Computed values

crystal & space group & system & theory & remark & result \\
\hline
β-Ga$_{2}$O$_{3}$ & C2/m & Fe$_{Ga}$–Si$_{Ga}$ center, in its lowest form at each charge & HSE06 & the supercell may bias an open shell's anisotropy; not checked against measurements & change in formation energy at a hydrostatic volume change of -1.5% (charge 0) 2 meV; change in formation energy at a hydrostatic volume change of +1.5% (charge 0) -6 meV; change in formation energy at -2% biaxial strain in the (001) plane (charge 0) 53 meV; change in formation energy at +2% biaxial strain in the (001) plane (charge 0) -79 meV; change in formation energy at -1% strain under uniaxial stress along [100] (charge 0) 12 meV; change in formation energy at +1% strain under uniaxial stress along [100] (charge 0) -14 meV \\
hcp Ti & - & Rh$_{Ti}$ & PBEsol & this method missed its lab check & change in formation energy at a hydrostatic volume change of -1.5% -60 meV; change in formation energy at a hydrostatic volume change of +1.5% 59 meV; change in formation energy at -2% biaxial strain in the (001) plane -88 meV; change in formation energy at +2% biaxial strain in the (001) plane 29 meV; change in formation energy at -1% strain under uniaxial stress along [100] -27 meV \\
bixbyite In$_{2}$O$_{3}$ & - & Mg$_{In}$–Mg$_{In}$ center, in its lowest form at each charge & HSE06 & not checked against measurements & change in formation energy at a hydrostatic volume change of -1.5% (charge 0) -125 meV; change in formation energy at a hydrostatic volume change of +1.5% (charge 0) 109 meV; change in formation energy at -2% biaxial strain in the (001) plane in the most favourable orientation (charge 0) -354 meV; change in formation energy at +2% biaxial strain in the (001) plane in the most favourable orientation (charge 0) 44 meV; change in formation energy at -1% strain under uniaxial stress along [110] in the most favourable orientation (charge 0) -89 meV; change in formation energy at +1% strain under uniaxial stress along [110] in the most favourable orientation (charge 0) 5 meV \\
wurtzite AlN & P63mc & Ge on Al's site next to Ti on Al's site, in its lowest form at each charge & HSE06 & not checked against measurements & change in formation energy at a hydrostatic volume change of -1.5% (charge -1, Fermi level at the valence band top) 225 meV; change in formation energy at a hydrostatic volume change of +1.5% (charge -1, Fermi level at the valence band top) -224 meV; change in formation energy at -2% biaxial strain in the (001) plane (charge -1, Fermi level at the valence band top) 513 meV; change in formation energy at +2% biaxial strain in the (001) plane (charge -1, Fermi level at the valence band top) -549 meV; change in formation energy at -1% strain under uniaxial stress along [100] in the most favourable orientation (charge -1, Fermi level at the valence band top) 92 meV; change in formation energy at +1% strain under uniaxial stress along [100] in the most favourable orientation (charge -1, Fermi level at the valence band top) -106 meV \\
monoclinic ZrO$_{2}$ & P2$_{1}$/c & Cl$_{O}$–Mg$_{Zr}$ center, in its lowest form at each charge & HSE06 & the supercell may bias an open shell's anisotropy; unreliable, as a carrier is only weakly bound; not checked against measurements & change in formation energy at a hydrostatic volume change of -1.5% (charge -2, Fermi level at the valence band top) 174 meV; change in formation energy at a hydrostatic volume change of +1.5% (charge -2, Fermi level at the valence band top) -170 meV; change in formation energy at +2% biaxial strain in the (001) plane (charge -2, Fermi level at the valence band top) -403 meV; change in formation energy at -1% strain under uniaxial stress along [100] (charge -2, Fermi level at the valence band top) 116 meV; change in formation energy at +1% strain under uniaxial stress along [100] (charge -2, Fermi level at the valence band top) -119 meV \\
C & Fd-3m & O on C's site next to a vacancy of C, in its lowest form at each charge & HSE06 & the spin is unsure & change in formation energy at a hydrostatic volume change of -1.5% (charge -1, Fermi level at the valence band top) 93 meV; change in formation energy at a hydrostatic volume change of +1.5% (charge -1, Fermi level at the valence band top) -104 meV; change in formation energy at -2% biaxial strain in the (001) plane in the most favourable orientation (charge -1, Fermi level at the valence band top) -178 meV; change in formation energy at +2% biaxial strain in the (001) plane in the most favourable orientation (charge -1, Fermi level at the valence band top) -657 meV; change in formation energy at -1% strain under uniaxial stress along [110] in the most favourable orientation (charge -1, Fermi level at the valence band top) -136 meV; change in formation energy at +1% strain under uniaxial stress along [110] in the most favourable orientation (charge -1, Fermi level at the valence band top) -205 meV \\
ZnTe & F-43m & Cl on Te's site next to interstitial H, in its lowest form at each charge & HSE06 & the pair may not be bound; not checked against measurements & change in formation energy at a hydrostatic volume change of -1.5% (charge +2, Fermi level at the valence band top) 134 meV; change in formation energy at a hydrostatic volume change of +1.5% (charge +2, Fermi level at the valence band top) -141 meV; change in formation energy at -2% biaxial strain in the (001) plane in the most favourable orientation (charge +2, Fermi level at the valence band top) 258 meV; change in formation energy at +2% biaxial strain in the (001) plane in the most favourable orientation (charge +2, Fermi level at the valence band top) -9 meV; change in formation energy at -1% strain under uniaxial stress along [110] in the most favourable orientation (charge +2, Fermi level at the valence band top) 128 meV; change in formation energy at +1% strain under uniaxial stress along [110] in the most favourable orientation (charge +2, Fermi level at the valence band top) -7 meV \\
Si & - & Au$_{Si}$–Cr$_{i}$ center, in its lowest form at each charge & HSE06 & the spin is unsure & change in formation energy at a hydrostatic volume change of -1.5% (charge +1, Fermi level at the valence band top) 103 meV; change in formation energy at a hydrostatic volume change of +1.5% (charge +1, Fermi level at the valence band top) -100 meV; change in formation energy at -2% biaxial strain in the (001) plane in the most favourable orientation (charge +1, Fermi level at the valence band top) 240 meV; change in formation energy at +2% biaxial strain in the (001) plane in the most favourable orientation (charge +1, Fermi level at the valence band top) -25 meV; change in formation energy at -1% strain under uniaxial stress along [110] in the most favourable orientation (charge +1, Fermi level at the valence band top) 99 meV; change in formation energy at +1% strain under uniaxial stress along [110] in the most favourable orientation (charge +1, Fermi level at the valence band top) -18 meV \\
alpha-quartz GeO$_{2}$ & P3$_{1}$21 & Mg$_{Ge}$, in its lowest form at each charge & HSE06 & the supercell may bias an open shell's anisotropy; not checked against measurements & change in formation energy at a hydrostatic volume change of -1.5% (charge -1, Fermi level at the valence band top) 34 meV; change in formation energy at a hydrostatic volume change of +1.5% (charge -1, Fermi level at the valence band top) -40 meV; change in formation energy at -2% biaxial strain in the (001) plane (charge -1, Fermi level at the valence band top) 88 meV; change in formation energy at +2% biaxial strain in the (001) plane (charge -1, Fermi level at the valence band top) -131 meV; change in formation energy at -1% strain under uniaxial stress along [100] in the most favourable orientation (charge -1, Fermi level at the valence band top) -4 meV; change in formation energy at +1% strain under uniaxial stress along [100] in the most favourable orientation (charge -1, Fermi level at the valence band top) -38 meV \\
magnesium oxide MgO & - & F$_{O}$–Ti$_{Mg}$ center, in its lowest form at each charge & HSE06 & the supercell may bias an open shell's anisotropy; not checked against measurements & change in formation energy at a hydrostatic volume change of -1.5% (charge +1, Fermi level at the valence band top) 87 meV; change in formation energy at a hydrostatic volume change of +1.5% (charge +1, Fermi level at the valence band top) -85 meV; change in formation energy at -2% biaxial strain in the (001) plane in the most favourable orientation (charge +1, Fermi level at the valence band top) 221 meV; change in formation energy at +2% biaxial strain in the (001) plane in the most favourable orientation (charge +1, Fermi level at the valence band top) -114 meV; change in formation energy at -1% strain under uniaxial stress along [110] in the most favourable orientation (charge +1, Fermi level at the valence band top) 68 meV; change in formation energy at +1% strain under uniaxial stress along [110] in the most favourable orientation (charge +1, Fermi level at the valence band top) 7 meV \\
indium phosphide InP & - & Sn$_{In}$–H$_{i}$ center, in its lowest form at each charge & HSE06 & - & change in formation energy at a hydrostatic volume change of -1.5% (charge 0) 57 meV; change in formation energy at a hydrostatic volume change of +1.5% (charge 0) -60 meV; change in formation energy at -2% biaxial strain in the (001) plane in the most favourable orientation (charge 0) 63 meV; change in formation energy at +2% biaxial strain in the (001) plane in the most favourable orientation (charge 0) -82 meV; change in formation energy at -1% strain under uniaxial stress along [110] in the most favourable orientation (charge 0) -4 meV; change in formation energy at +1% strain under uniaxial stress along [110] in the most favourable orientation (charge 0) -40 meV \\
hexagonal La$_{2}$O$_{3}$ & - & Hf$_{La}$–Zr$_{La}$ center, in its lowest form at each charge & HSE06 & the supercell may bias an open shell's anisotropy; not checked against measurements & change in formation energy at a hydrostatic volume change of -1.5% (charge -1, Fermi level at the valence band top) -92 meV; change in formation energy at a hydrostatic volume change of +1.5% (charge -1, Fermi level at the valence band top) 63 meV; change in formation energy at -2% biaxial strain in the (001) plane (charge -1, Fermi level at the valence band top) -452 meV; change in formation energy at +2% biaxial strain in the (001) plane (charge -1, Fermi level at the valence band top) 155 meV; change in formation energy at -1% strain under uniaxial stress along [100] in the most favourable orientation (charge -1, Fermi level at the valence band top) -117 meV; change in formation energy at +1% strain under uniaxial stress along [100] in the most favourable orientation (charge -1, Fermi level at the valence band top) -90 meV \\
hafnon (HfSiO$_{4}$) & - & Al$_{Si}$–Ti$_{Hf}$ center, in its lowest form at each charge & HSE06 & not checked against measurements & change in formation energy at a hydrostatic volume change of -1.5% (charge -1, Fermi level at the valence band top) -43 meV; change in formation energy at a hydrostatic volume change of +1.5% (charge -1, Fermi level at the valence band top) 32 meV; change in formation energy at -2% biaxial strain in the (001) plane (charge -1, Fermi level at the valence band top) -290 meV; change in formation energy at +2% biaxial strain in the (001) plane (charge -1, Fermi level at the valence band top) 190 meV; change in formation energy at -1% strain under uniaxial stress along [100] in the most favourable orientation (charge -1, Fermi level at the valence band top) -68 meV; change in formation energy at +1% strain under uniaxial stress along [100] in the most favourable orientation (charge -1, Fermi level at the valence band top) 50 meV \\
cubic BAs & F-43m & Be on B's site next to interstitial H, in its lowest form at each charge & HSE06 & not checked against measurements & change in formation energy at a hydrostatic volume change of -1.5% (charge 0) 128 meV; change in formation energy at a hydrostatic volume change of +1.5% (charge 0) -130 meV; change in formation energy at -2% biaxial strain in the (001) plane in the most favourable orientation (charge 0) 240 meV; change in formation energy at +2% biaxial strain in the (001) plane in the most favourable orientation (charge 0) -285 meV; change in formation energy at -1% strain under uniaxial stress along [110] in the most favourable orientation (charge 0) 46 meV; change in formation energy at +1% strain under uniaxial stress along [110] in the most favourable orientation (charge 0) -72 meV \\
alpha-Al$_{2}$O$_{3}$ & R$\bar{3}$c & Ca$_{Al}$–N$_{O}$ center, in its lowest form at each charge & HSE06 & the pair may not be bound; not checked against measurements & change in formation energy at a hydrostatic volume change of -1.5% (charge -2, Fermi level at the valence band top) 415 meV; change in formation energy at a hydrostatic volume change of +1.5% (charge -2, Fermi level at the valence band top) -409 meV; change in formation energy at -2% biaxial strain in the (001) plane (charge -2, Fermi level at the valence band top) 925 meV; change in formation energy at +2% biaxial strain in the (001) plane (charge -2, Fermi level at the valence band top) -1330 meV; change in formation energy at -1% strain under uniaxial stress along [100] in the most favourable orientation (charge -2, Fermi level at the valence band top) 152 meV; change in formation energy at +1% strain under uniaxial stress along [100] in the most favourable orientation (charge -2, Fermi level at the valence band top) -243 meV \\
gallium arsenide GaAs & - & Y$_{Ga}$, in its lowest form at each charge & HSE06 & - & change in formation energy at a hydrostatic volume change of -1.5% (charge 0) 143 meV; change in formation energy at a hydrostatic volume change of +1.5% (charge 0) -138 meV; change in formation energy at -2% biaxial strain in the (001) plane (charge 0) 201 meV; change in formation energy at +2% biaxial strain in the (001) plane (charge 0) -227 meV; change in formation energy at -1% strain under uniaxial stress along [110] (charge 0) 49 meV; change in formation energy at +1% strain under uniaxial stress along [110] (charge 0) -56 meV \\